Calculated properties

At the r2SCAN+rVV10 level, Ag$_2$AsPS$_4$ (P1) shows an effective mass of electrons of 0.96 m_0.
According to DFT-r2SCAN, LuRbO$_2$ (P6$_3$/mmc) has an effective mass of electrons of 0.58 m_0.
According to DFT-r2SCAN, Cs2Cu(CO3)2 (Fdd2) has an effective mass of electrons of 10.00 m_0.
At the DFT-r2SCAN level, Mg$_2$BiSbO$_6$ (R3) shows an effective mass of electrons of 0.76 m_0.
At the r2SCAN+rVV10 level, MgYTlCl$_6$ (P$\bar{3}$1c) shows an effective mass of electrons of 3.10 m_0.
According to DFT-r2SCAN, NpPaTl$_2$O$_6$ (I4/mmm) has an effective mass of electrons of 17.00 m_0.
According to r2SCAN+U, CoAuO2 (P63/mmc) has an effective mass of electrons of 0.80 m_0.
According to DFT-r2SCAN, GeSiO4 (I-4) has an effective mass of electrons of 0.54 m_0.